DFT results

crystal & space group & case & method & remark & result \\
\hline
aqueous [Hf(HO2)(O2)(OH)3(H2O)]²⁻ & - & distorted pentagonal bipyramidal, singlet, ligand bound by 3 O, protonated at O; ligand, in any protonation state: peroxide & ωB97M-V/SMD//B3LYP-D4 with no outer waters & - & HOMO energy -8.416 eV; LUMO energy (may be a diffuse state) 0.911 eV; continuum solvation energy -933.1 kJ/mol; dipole moment (about the center of mass) 11.68 D \\
Al on Zr's site in a stack of orthorhombic Hf0.5Zr0.5O2 between TiN(111) electrodes & - & 2.8 Å from the electrode's outer plane at interface 1, at a site bonded to 6 O, 6.3×10¹³ per cm² & LAK & one site in one model; far spins add noise; not checked against measurements & formation energy at the electrode's Fermi level (against fcc Al and hcp Zr) 1.02 eV \\
beta-Si$_3$N$_4$ & - & Ag$_{i}$ defect, net magnetization 0 μB (q = +1), 1 μB (q = 0) & HISS & - & mass-weighted displacement ΔQ between the charge states (+1/0) 1.16 amu^½ Å; largest displacement of an atom between the charge states (+1/0) 0.14 Å \\
CH$_2$CH$_2$I* → CH$_2$CHI* + H* on Mo(110) & - & - & rev-vdW-DF2 & this method missed its lab check; the path may rise further; only an estimate, as no saddle converged; a reactant or product has no intact minimum & activation barrier from the adsorbed reactant 0.12 eV \\
amorphous InGaZnO$_4$ with a low mass density of 5.24 g cm⁻³ & - & Zn atom (bonded to 4 O; 3.88 Å from the defect) at interstitial H (charge -1; as a hydroxyl; nearest metals In at 2.5 Å, In at 2.7 Å, Zn at 2.8 Å, In at 2.8 Å and In at 3.1 Å) & r²SCAN & such values missed their lab check; a learned potential made the glass; metals trap two of the electrons, and in HSE06 such forms are almost never as stable as charge +1; includes a lasting rearrangement of the glass & quadrupole coupling C_Q of ⁶⁷Zn -28.9 MHz; field-gradient asymmetry η 0.67 \\
Si & - & N$_{Si}$–Ga$_{Si}$, charge 0, C3v symmetry, local vibrational mode: the only one, 2-fold degenerate & PBEsol at r²SCAN's lattice & - & harmonic wavenumber (64-site cell, one k-point) 558 cm-1 \\
gas-phase ion-pair dissociation e⁻ + GeH$_2$F$_2$ → GeH$_2$F⁺ + F⁻ + e⁻ & - & - & PBE0-D3(BJ)//ωB97X-D3(BJ) & not checked against measurements & thermochemical threshold energy at 0 K 10.43 eV \\
AlN & P63mc & wurtzite structure, in shear on (10-10) along [0001], other stresses relaxed & r²SCAN & - & true shear stress (at 21% shear strain) 24.2 GPa; true shear stress (at 24.5% shear strain) 27.4 GPa \\
short-circuited Al(001)/BaTiO$_3$(001)/Al(001) capacitor with a tetragonal P4mm film & - & 17 cation planes thick, ending in TiO2, fcc Al strained to fit the film, abrupt single-domain model & HSE06 band edges on the r²SCAN+rVV10 line-up & this method missed its lab check; carriers spilled into the film in r2SCAN+rVV10, so barriers and fields reflect a pinned band edge, not the interface & electron barrier (interface that the polarization points away from) 0.17 eV; electron barrier (interface that the polarization points toward) 0.18 eV; hole barrier (interface that the polarization points away from) 3.15 eV; hole barrier (interface that the polarization points toward) 3.14 eV \\
gaseous TaMe & - & name: methyltantalum & binary-encounter-Bethe (BEB) theory on Hartree-Fock orbitals with an ωB97M-V threshold & not checked against measurements; Hartree-Fock's electronic state may differ from DFT's & electron-impact ionization rate coefficient (Maxwellian electrons, kT = 2 eV) 1.3e-15 m³/s; electron-impact ionization rate coefficient (Maxwellian electrons, kT = 3 eV) 6.2e-15 m³/s; electron-impact ionization rate coefficient (Maxwellian electrons, kT = 5 eV) 2.6e-14 m³/s; electron-impact ionization rate coefficient (Maxwellian electrons, kT = 10 eV) 9.3e-14 m³/s \\
monoclinic HfO$_2$ & - & Mo$_{i}$ defect, net spin moment: 2 μB for charge +2, 1 μB for charge +1, metastable defect configuration for charge +1 & r²SCAN & such values missed their lab check & relaxation energy (charge +2, from the geometry of charge +1) 0.85 eV; Huang Rhys factor (charge +2, from the geometry of charge +1) 22; effective phonon energy (charge +2, along the +2/+1 configuration coordinate) 30 meV; relaxation energy (charge +1, from the geometry of charge +2) 0.83 eV; Huang Rhys factor (charge +1, from the geometry of charge +2) 22; effective phonon energy (charge +1, along the +2/+1 configuration coordinate) 30 meV \\
(2×2)-O_fcc/Ir(111) at θ_O = 0.25 & - & surface O atom (bonded to Ir, and to Ta of the adsorbate; 0.8 Å above the adsorbate-free surface's top heavy atom) beside reacted TaCl5 (split into Cl4Ta (on Ir and O) and Cl (on Ir)), coverage 0.98 × 10¹⁴ cm⁻² & r²SCAN+rVV10 & other products may be lower & bond length O-Ir 2.06 Å; bond length O-Ta (to the adsorbate) 1.80 Å \\
the gas-phase reaction GaF3(py) → GaF3 + pyridine & - & py: pyridine & ωB97M-V//PBE0-D3(BJ) & this method missed its lab check & bond dissociation enthalpy at 298 K 166.5 kJ/mol; Gibbs energy of reaction at 298 K and 1 bar 122 kJ/mol; Gibbs energy of reaction at 500 K and 1 bar 89 kJ/mol; Gibbs energy of reaction at 700 K and 1 bar 58 kJ/mol \\
CuAu-ordered GaAlAs2 & P-4m2 & Mo on Ga's site, an ordered alloy & r²SCAN & - & distance from the Mo atom to its nearest neighbour, As (charge +1) 2.49 Å; displacement of the Mo atom from the lattice site (charge +1) 0.04 Å \\
monoclinic HfO$_2$(001) slab confined between the (001) faces of two Ti$_3$AlC electrodes & - & O atom (bonded to 4 Hf at 2.06 to 2.33 Å; 3.9 Å into the monoclinic HfO2(001) from the electrode's outer plane) in a stack & PBEsol ΔSCF on r²SCAN geometries & atoms' shifts narrowly missed their lab check; one small model of the interface; the stack's own moments are left out; the shift's zero is unsure by a few tenths of an eV & core-level O 1s binding-energy shift (relative to the mean line 3 to 5.5 Å from the metal in the monoclinic HfO2(001)) 0.16 eV; initial-state part of the O 1s shift (relative to the mean line 3 to 5.5 Å from the metal in the monoclinic HfO2(001)) 0.25 eV; final-state (screening) part of the O 1s shift (relative to the mean line 3 to 5.5 Å from the metal in the monoclinic HfO2(001)) -0.09 eV \\
In-doped wurtzite AlN with In on 8.33% of cation sites & - & (0001) growth plane, -3% biaxial strain, disorder represented by a single quasi-random Al$_{44}$In$_4$N$_{48}$ supercell & DFT-LDA & the same calculation in r2SCAN+rVV10 missed its lab check & electromechanical coupling kt² 3.0 % \\
P21/c HfO$_2$ with 18.8% of the cations replaced by Dy, charge-balanced by O vacancies at 4.69% site concentration & - & zero stress, one Hf$_{26}$Dy$_6$O$_{61}$ special quasirandom structure (SQS) & r²SCAN+rVV10 & not checked against measurements; the polar phase is strongly distorted & energy relative to the polar Pca21 phase 0.7 meV per formula unit \\
Y-for-Hf substitution at the (100)-plane 180° ferroelectric domain wall in o-phase (Pca2_1) Hf$_{0.5}$Zr$_{0.5}$O$_2$ & - & with the tetragonal pattern reversed and the polar layers in register, cations ordered in planes that alternate along c, charge -1, defect at (0, 0, 0) of the non-polar parent's cell, one defect per 51 Å² of wall, wall moving with oxygen crossing the cation plane & PBEsol on r²SCAN+rVV10 geometries & not checked against measurements; uncorrected for its images' field, which can attract the wall & barrier for the wall to step through the defect (easier direction) 0.025 eV; barrier for the wall to step through the defect (harder direction) 0.169 eV; highest overall climb for the wall to pass the defect (easier direction) 0.247 eV; highest overall climb for the wall to pass the defect (harder direction) 0.253 eV \\
SiBr$_2$N(CH$_3$)$_2$ on the Sc/Si-terminated ScSi(010) surface (c < a < b setting) & - & - & r²SCAN+rVV10//rev-vdW-DF2 & the same calculation in rev-vdW-DF2 missed its lab check; some starts fell apart, so it may be short-lived & formation energy (against CH4(g), NH3(g), SiH4(g), HBr(g) and H2(g)) -2.08 eV \\
Al1 Ni1 & Pm-3m & surface step running in the [010] direction on the (100) facet with aluminum termination, stepped (201) surface, terraces 5.7 Å across, non-reconstructed one-layer step, edge termination of second-lowest PBEsol formation energy with chemical potentials halfway between their limits, most undercoordinated atom Al (6 neighbors), Al-enriched by 0.5 atoms per repeat length compared with bulk and terraces & r²SCAN+rVV10 on rescaled PBEsol geometries & this method missed its lab check & step formation energy per period (chemical potentials midway between the pure elements' limits) 726 meV; step formation energy per length (chemical potentials midway between the pure elements' limits) 254.0 meV/Å; step formation energy per period (Ni-rich, at pure Ni's chemical potential) 1070 meV; step formation energy per period (Al-rich, at pure Al's chemical potential) 381 meV \\
metal-insulator-metal stack (amorphous Al$_2$O$_3$, W(110) electrodes, O excess of 6.2 atoms/nm²) & - & W atom (bonded to 2 O at 2.25 to 2.33 Å and 6 W at 2.59 to 3.26 Å; in the electrode's outer plane) in a stack & LAK ΔSCF on r²SCAN geometries & atoms' shifts narrowly missed their lab check; one small model of the interface; the stack has a lower, rebuilt form & core-level W 4f7/2 binding energy (from the Fermi level, calibrated to one measured line) 31.31 eV; core-level W 4f binding-energy shift (relative to the mean line inside the electrode) 0.12 eV \\
isolated Cu adatom on Cu(111) with 0.25 ML of Pt substituted into the surface layer & - & - & r²SCAN+rVV10 & not checked against measurements; the added element's arrangement is assumed & hopping diffusion barrier in the easiest direction 0.108 eV \\
S substituting for W at the (211) twin boundary in C11b WSi$_2$ & - & solute coverage of one atom per 0.85 nm² & r²SCAN & not checked against measurements & Rice-Wang change in the work of separation per solute atom (negative if embrittling) (solute left where the cleavage finds it) -3.13 eV; change in the work of separation per area (solute left where the cleavage finds it) -0.59 J/m²; free-surface segregation energy from a substitutional site in bulk WSi2 (negative if bound) (solute left where the cleavage finds it) -5.48 eV \\
clean Ru(0001) & - & bis(ethylcyclopentadienyl)ruthenium adsorbed on a full inhibitor layer of butanethiol (bound by BuSH → C4H9S* + ½ H2; 5.7 per nm²), 1.57 nm² surface unit cell & r²SCAN+rVV10 & - & shortest distance from the molecule's H to an inhibitor's H 2.16 Å; height of the precursor's Ru above the undisturbed layer's top heavy atom 3.6 Å; net Bader charge of the adsorbed molecule 0.01 e \\
bare Co(0001) & - & reaction CoCp2 → Co(C5H5)* + C5H5* (CoCp2 = bis(cyclopentadienyl)cobalt) at a full inhibitor layer of aniline (bound by aniline → C6H6N* + ½ H2; 2.0 per nm²), less one molecule per cell,, 1.47 nm² cell, gas at 10 Pa & transition-state theory on r²SCAN+rVV10 & not checked against measurements; from a constrained structure, not a true saddle; with estimated vibrations & log10 of the net rate per site in s⁻¹, ignoring competing reactions (150 °C) 4.3; log10 of the net rate per site in s⁻¹, ignoring competing reactions (250 °C) 4.2; log10 of the net rate per site in s⁻¹, ignoring competing reactions (350 °C) 4.0 \\
substitutional S at the Nb site 3.3 Å below the Si-terminated NbSi$_2$(10-12) surface & - & sulfur relaxes away from the ideal site & rev-vdW-DF2 & metastable, as a structure with a displaced host atom lies lower & height of S above the clean surface's top atoms -3.19 Å; displacement of S from the lattice site 0.97 Å; distance from S to the nearest Si 2.35 Å; distance from S to the nearest Nb 2.67 Å; Bader charge of S -1.12 e; largest displacement of a host atom 0.44 Å \\
freestanding (01-12)-oriented α-Al$_2$O$_3$ (corundum structure, R-3c) film 8 cation layers thick & - & indexing cell 4.8 Å × 4.8 Å × 13.0 Å, O-to-NH substitution density of 1 per 24 Å² per side & r²SCAN+rVV10 & not checked against measurements & mean bond length in cation layer 1 (counted from the surface, mean of both faces) 1.867 Å; mean bond length in cation layer 2 (counted from the surface, mean of both faces) 1.914 Å; mean bond length in cation layer 3 (counted from the surface, mean of both faces) 1.892 Å; mean bond length in cation layer 4 (counted from the surface, mean of both faces) 1.899 Å \\
R3m-phase InGaZnO$_4$ doped on the Zn site at Ge/(Ge + Zn) = 25 at.% (3.1×10²¹ Ge atoms/cm³) & - & crystal with separate Ga and Zn layers, neutral dopants in a periodic supercell, undoped r2SCAN lattice parameters, without SOC & TASK on r²SCAN geometries & the same calculation in HSE06 missed its lab check & optical effective mass of the electrons 0.707 m_e; unscreened plasma energy 3.46 eV \\
pseudomorphic Mo on a WS$_2$ monolayer & - & 3 ML & r²SCAN+rVV10 & - & work function 4.21 eV; shortest distance from the first layer to substrate S 2.39 Å; Bader charge per atom of the first layer 0.42 e; magnitude of the top layer's Hirshfeld spin moment per atom 0.00 μB; top layer's d-band centre relative to the Fermi level 0.09 eV \\
the gas-phase dissociation CCl2BrI → CClBrI + Cl & - & - & CCSD(T)//ωB97X-D3(BJ) & not checked against measurements & bond dissociation energy at 0 K 2.86 eV \\
the Al adatom on Al/Sc-terminated L12 Al3Sc(211) & - & ideal cut, lowest-energy termination & r²SCAN + transition-state theory with r²SCAN vibrations & this method missed its lab check on pure metals' adatoms; uses lower magnetic states in which it wasn't relaxed & log10 of the defect's own diffusion coefficient in cm²/s at 300 °C (across [01-1]) -13.6; log10 of the surface mass-transport diffusivity δD in cm³/s at 100 °C (across [01-1], stoichiometric crystal) -31.6; log10 of the surface mass-transport diffusivity δD in cm³/s at 300 °C (across [01-1], stoichiometric crystal) -23.6; log10 of the surface mass-transport diffusivity δD in cm³/s at 400 °C (across [01-1], stoichiometric crystal) -21.4 \\
Mg1 O1 & - & Li$_{i}$ defect, most stable configuration on the diffusion path & HSE & not checked against measurements & isotropic principal value of the elastic dipole (positive if it expands the crystal) (charge +1, Fermi level at the valence band top) 8.9 eV \\